Simulation summary

## ZrTe₂ (zirconium(IV) telluride), 2D slab
WC results
density of states within about 0.2 eV of the Fermi level: 0.330 states/eV per atom

## Ag4CuAl5 (space group P-6m2)
DFT-PBE results
density of states within about 0.2 eV of the Fermi level: 0.235 states/eV per atom

## PtPdSi (space group #189), constrained to the PdNiSi lattice
DFT-PBEsol results
density of states within about 0.2 eV of the Fermi level: 0.148 states/eV per atom

## PdPt₃Ge₂Si₂ (space group #6), under uniaxial strain of -1.6% in the [100] direction
r2SCAN+rVV10 results
density of states within about 0.2 eV of the Fermi level: 0.235 states/eV per atom

## WReSTe3 (space group P3m1)
DFT-PBE results
density of states within about 0.2 eV of the Fermi level: 0.510 states/eV per atom

## Nb (space group Im-3m)
DFT-PBE results
density of states within about 0.2 eV of the Fermi level: 1.532 states/eV per atom
mean Fermi velocity: 5.544 10⁵ m/s

## CsCl-type HgLi
DFT-PBE results
density of states within about 0.2 eV of the Fermi level: 0.313 states/eV per atom
mean Fermi velocity: 11.61 10⁵ m/s
shear modulus (Hill average): 17.59 GPa
Young's modulus (Hill average): 44.76 GPa
elastic constant C11: 46.91 GPa
elastic constant C12: 25.76 GPa

## AlP (aluminum monophosphide) (space group #187)
DFT-PBEsol results
density of states within about 0.2 eV of the Fermi level: 0.312 states/eV per atom
mean Fermi velocity: 11.46 10⁵ m/s
energy relative to the wurtzite structure: 405.2 meV/atom